DFT results

| Formula | Space group | Case | Functional | Remark | ⁶⁹Ga principal hyperfine coupling constant (smallest in magnitude) [MHz] | Middle principal value of A(⁶⁹Ga) by magnitude [MHz] | Principal value of A(⁶⁹Ga) with the greatest magnitude [MHz] |
|---|---|---|---|---|---|---|---|
| wurtzite GaN | P6_3mc | Mn–Li complex (Mn(Ga)–Li(Ga)), charge -2, spin 2, about Cs symmetry, nucleus: Ga with 4 N at 1.91 to 1.95 Å, 3.22 Å from the atom with the most spin | HSE06 | the isotropic part lacks core polarization | 11.0 | 11.9 | 13.8 |